Calculations on an In atom (with a share of the trapped electrons; neighbours O at 2.13, 2.15 and 2.18 Å; nearest metal Ga at 2.95 Å; 4.61 Å from the defect) at interstitial H (charge -1; as a hydroxyl; nearest metals Ga at 2.2 Å, Ga at 2.5 Å, Ga at 2.7 Å, Zn at 2.8 Å and In at 3.0 Å) in amorphous InGaZnO4 with LAK on r2SCAN geometries (remark: such values missed their lab check, which had only other elements; a learned potential made the glass; metals trap two of the electrons, and in HSE06 such forms are almost never as stable as charge +1; includes a lasting rearrangement of the glass) yield a ¹¹⁵In nuclear quadrupole coupling constant (C_Q) of 305 MHz and an EFG tensor asymmetry of 0.85. With LAK on r2SCAN geometries, we obtain for an In atom (bonded to 6 O; 2.57 Å from the defect) at an O vacancy holding two H (charge +2; as one H on metal and a hydroxyl; the missing O was bonded to 2 In and 1 Zn; nearest metals In at 2.0 Å, In at 2.1 Å, Zn at 2.3 Å, In at 3.2 Å and Zn at 3.3 Å) in amorphous 5:1:3 indium-gallium-zinc oxide (remark: such values missed their lab check, which had only other elements; a learned potential made the glass) a ¹¹⁵In nuclear quadrupole coupling constant (C_Q) of -135 MHz. With r2SCAN with semicore states, we obtain for an In atom (bonded to 5 O at 1.97 to 2.38 Å) in a-In2O3 (quenched, defect-free, sample ID 4) (remark: such values missed their lab check, which had only other elements; a learned potential made the glass) a ¹¹⁵In nuclear quadrupole coupling constant (C_Q) of -422 MHz.